Computed values

1. Cs2In3 (space group I4/mmm): r2SCAN meta-GGA real part of the dielectric function at 633 nm 3.4, ε_2 at 633 nm 20
2. Ba2AlSn3 (space group Cm): r2SCAN meta-GGA real part of the dielectric function at 633 nm 9.6, ε_2 at 633 nm 17
3. TiPtAl (space group P-62c): r2SCAN meta-GGA real part of the dielectric function at 633 nm -1.0, ε_2 at 633 nm 28
4. SrNi4Ga8 (space group I4/mmm): r2SCAN meta-GGA real part of the dielectric function at 633 nm -0.48, ε_2 at 633 nm 18